First-principles data

At the BEEF-vdW level, the point defect Ga_{In} in In1 Nb3 (space group #223) (substitution level 1/8) (remark: doubtful: it includes the strain energy of another functional's geometry) shows a substitution energy E_sub of -0.9 eV.
According to HSE, Pb substituting for Sb in TiNb2Sb (space group P42/mmc) (1 in 8) has a substitution energy E_sub of 1.6 eV.
At the HSE level, Zn substituting for Pd (next to 2 Cu, 3 In and 7 Pd) in Pd4CuIn (space group C2/m) (1 in 24) shows a substitution energy E_sub of -0.5 eV.
At the HSE06+D3(BJ) level, the point defect Na_{Mo} in 2H-MoS₂ (substitution level 1/18) (remark: doubtful: it includes the strain energy of another functional's geometry) shows a substitution energy E_sub of 6.6 eV.
At the optB86b-vdW level, the point defect Pb_{Sr} in tetragonal SrTiO₃ (substitution level 1/8) (remark: doubtful: it includes the strain energy of another functional's geometry) shows a substitution energy E_sub of 4.4 eV.
According to GGA-PBEsol, the point defect Bi_{Nb} (site 2 of 2) in monoclinic Nb₆C₅ (substitution level 1/18) has a substitution energy E_sub of 6.8 eV.
According to r2SCAN+D3(BJ), the point defect Cl_{S} (site 1 of 3) in wurtzite-stannite Cu₂CdSiS₄ (substitution level 1/16) has a substitution energy E_sub of 2.0 eV.
According to MACE-MPA-0 (machine-learned potential), Zr substituting for Ta in TaIrSi (space group Pnma) (1 in 8) has a substitution energy E_sub of -1.0 eV.
At the HSE level, the point defect Al_{Ga} in Ga4 Pt1 Rh1 (space group #123) (substitution level 1/16) shows a substitution energy E_sub of -0.4 eV.
According to AM05, In substituting for Sb in Cu3SbSe4 (space group I-42m) (1 in 4) (remark: doubtful: it includes the strain energy of another functional's geometry) has a substitution energy E_sub of -1.0 eV.
At the PET-OMAD-S (machine-learned potential) level, the point defect Sn_{As} (site 2 of 2) in Al3 As4 In2 Sb1 (space group #119) (substitution level 1/12) shows a substitution energy E_sub of 1.5 eV.
According to GGA-PBEsol, the point defect Co_{Fe} in Ba3 Fe2 O9 Ru1 (space group #164) (substitution level 1/4) has a substitution energy E_sub of 1.2 eV.